First-principles data

| Crystal | Space group | System | Functional | Remark | Surface energy [J/m2] |
|---|---|---|---|---|---|
| Au₂Ag₃Zn₆ | C2/m, No. 12 | (100) surface, 6.2 Å thick film | GGA-PBEsol | - | 0.86 |
| MgRh₂ | P6₃/mmc, No. 194 | (101̄0) surface, 13.2 Å thick film | HSE12 | doubtful: it includes the strain energy of another functional's geometry | 1.64 |